Calculated properties

Compound & Space group & Functional & Remark & Result & lab value \\
\hline
B3 MgS & - & HSE & - & lattice contribution to the a-axis thermal conductivity at room temperature (HSE06 + BTE) 42.40 W/(m K); κ$_{ph}$,b (300 K, HSE06 BTE) 42.40 W/(m K); lattice part of the thermal conductivity parallel to c at room temperature (Boltzmann transport theory, HSE06 hybrid DFT) 42.40 W/(m K); HSE06 BTE mean free path Λ$_{50}$ at 50% thermal conductivity accumulation at room temperature 65.7 nm; isotopically pure mean κ$_{L}$ at room temperature (HSE06, BTE) 44.97 W/(m K); four-phonon scattering fraction for heat-carrying phonons at room temperature (BTE, HSE06) 11.7 % & - \\
geikielite (MgTiO$_{3}$) & - & HSE & - & lattice contribution to the a-axis thermal conductivity at room temperature (HSE06 + BTE) 11.47 W/(m K); κ$_{ph}$,b (300 K, HSE06 BTE) 11.47 W/(m K); lattice part of the thermal conductivity parallel to c at room temperature (Boltzmann transport theory, HSE06 hybrid DFT) 10.48 W/(m K); HSE06 BTE mean free path Λ$_{50}$ at 50% thermal conductivity accumulation at room temperature 43.7 nm; isotopically pure mean κ$_{L}$ at room temperature (HSE06, BTE) 11.26 W/(m K); four-phonon scattering fraction for heat-carrying phonons at room temperature (BTE, HSE06) 4.4 % & thermal conductivity = 6.7 W/(m K) (ceramic, 298 K, 1.7% porosity), thermal conductivity = 7.53 W/(m K) (commercial dielectric ceramic grade) \\
La$_{2}$SnSe & I4$_{1}$/amd & HSE & without scattering by electrons; metallic, and in good metals electrons carry most of the heat; the lattice part leaves out scattering by electrons, so may be too high & lattice contribution to the a-axis thermal conductivity at room temperature (HSE06 + BTE) 10.70 W/(m K); κ$_{ph}$,b (300 K, HSE06 BTE) 10.70 W/(m K); lattice part of the thermal conductivity parallel to c at room temperature (Boltzmann transport theory, HSE06 hybrid DFT) 8.16 W/(m K); isotopically pure mean κ$_{L}$ at room temperature (HSE06, BTE) 10.07 W/(m K); maximum directional lattice thermal conductivity κ$_{lat}$ at room temperature (BTE with HSE06 force constants) 10.70 W/(m K) & - \\
CdSnSbP & Cc & HSE & - & lattice contribution to the a-axis thermal conductivity at room temperature (HSE06 + BTE) 7.06 W/(m K); κ$_{ph}$,b (300 K, HSE06 BTE) 6.53 W/(m K); lattice part of the thermal conductivity parallel to c at room temperature (Boltzmann transport theory, HSE06 hybrid DFT) 7.00 W/(m K); HSE06 BTE mean free path Λ$_{50}$ at 50% thermal conductivity accumulation at room temperature 215.7 nm; isotopically pure mean κ$_{L}$ at room temperature (HSE06, BTE) 7.14 W/(m K); four-phonon scattering fraction for heat-carrying phonons at room temperature (BTE, HSE06) 13.1 % & - \\